Simulation summary

La4Pd4Zn3Sn [Pm] | r²SCAN+SOC (remark: doubtful: it includes the strain energy of another functional's geometry) | enthalpy of mixing ΔH_mix from the Pnma end members LaPdZn and LaPdSn: 5.780 meV per atom